Calculated properties

Sr3Sb2O8 (R-3m) | PET-OMAD-S (machine-learned potential) | lowest optical-branch frequency at the BZ center (negative for an imaginary mode): -141.6 cm-1
Hf3ZrO (Pm-3m) | DFT-HSE06 | VRH Poisson's ratio: 0.245 | polycrystalline longitudinal sound velocity: 4.669 km s⁻¹ | v_t (polycrystal): 2.712 km s⁻¹ | Debye temperature derived from elastic moduli: 339.0 K
Sc2ZrAgCu2Al3 (Amm2) | DFT-PBEsol | bulk resistivity at room temperature: 53.5 μΩ-cm
Fe-Pd-Al compound Fe2Pd2Al (R-3m), in the Fe2Co2Al lattice | PET-OMat-S (machine-learned potential) | lowest optical-branch frequency at the BZ center (negative for an imaginary mode): 202.8 cm-1